First-principles data

formula  symmetry  system  theory  remark  result
rhombohedral rubidium calcium chloride  R3c  neutral rubidium-on-calcium antisite defect, 40-atom simulation cell  optB88-vdW  -  total spin magnetic moment of the cell 0.957 μB; highest spin magnetic moment among all atomic sites 0.101 μB
orthorhombic barium zinc oxysulfide (100) surface  Pca21  thickness t = 15.6 Å  PBEsol  -  EA 2.5 eV
β-RbCrCl3 (100) surface  -  thickness t = 6.0 Å  HSE06  not the ground state  theoretical bandgap 3.1 eV
triclinic Al1 In3 N4 O4 Zn4  P1  -  PBEsol  -  energy at which optical absorption first reaches 10 per micrometre 2.289 eV; reflectance R at λ = 589 nm 18.46 %; 589 nm refractive index 2.421; k at 589 nm 0.416; 193 nm refractive index 2.069; k at 193 nm 1.095
monoclinic Hf3 O8 Sn1  P2  -  TPSS  doubtful: it includes the strain energy of another functional's geometry  mixing enthalpy with respect to Pbcn SnO2 and Pbcn HfO2 9.107 meV atom⁻¹
tetragonal Al5 Rh1 Ru4  P4/mmm  -  PET-OMAD-S (machine-learned potential)  without LO-TO splitting  highest Γ-point phonon frequency 365 1/cm
tetragonal Cl4 Cs2 F2 Ge1  I4/mmm  -  PBEsol  -  volume 28 A^3/atom
tetragonal K2 Nb1 O4 Rb1 (100) surface  I-42m  thickness t = 8.9 Å  HISS  -  EA 2.3 eV